Calculated properties

When Pd1 Pt1 Si1 in F-43m, no. 216 (+3% [001] uniaxial strain) is calculated with DFT (r2SCAN) (remark: doubtful), the density of states within about 0.2 eV of the Fermi level is 0.332 states/eV per atom, the mean Fermi velocity is 8.444 10⁵ m/s and the energy relative to the unstrained cell is -4.227 meV/atom.